First-principles data

Within Stillinger-Weber (force field), CdHgZn2Te4 in R3m is found to have a C44 of 15.21 GPa.
Within HSE06@PBE, carobbiite (potassium fluoride) (uniaxial strain ∥ [111]: +0.5%) is found to have a computed lowest direct band-gap energy E_dir of 8.401 eV. Experiment gives unstrained KF (rocksalt, Fm-3m) a band gap of 10.7 eV.